Simulation summary

Formula  Space group  Theory  Hyperbolic bandwidth [eV]  avg. Im ε_inter for λ from 800 to 2500 nm
AlZn2La2  Cmmm, No. 65  r2SCAN meta-GGA  0.00  34
NiCu3Zn2  C2/m  r2SCAN meta-GGA  0.00  43
Au3FeSc4  P4/mmm, No. 123  r2SCAN meta-GGA  0.00  22
SnGaAu2Ca  P4/nmm, No. 129  r2SCAN meta-GGA  0.00  34
VCo4Pt  P6/mmm  r2SCAN meta-GGA  0.00  42
Ga3Co2V  P4/mmm, No. 123  r2SCAN meta-GGA  0.00  36
PdNb2Ta2  Fmmm, No. 69  r2SCAN meta-GGA  0.00  55
ordered Sr0.25Ca0.75Zn  P4/mmm, No. 123  r2SCAN meta-GGA  0.00  17
MgPd4Zn2Ge  P4/mmm  r2SCAN meta-GGA  0.00  24
Sc4IrGa3  Pmm2  r2SCAN meta-GGA  0.00  39
Sn4Rh3Sr2  Fmmm, No. 69  r2SCAN meta-GGA  0.00  32
SrCaPtAl  R3m  r2SCAN+rVV10  0.00  21
Zn3Al  P4/mmm  r2SCAN meta-GGA  0.00  23
Zn5Ni2Y4  P2/m, No. 10  r2SCAN meta-GGA  0.00  41
RuNi2Y6  Immm, No. 71  r2SCAN meta-GGA  0.00  33
BaW16O56P4  C2/m, No. 12  r2SCAN+U  0.42  7.4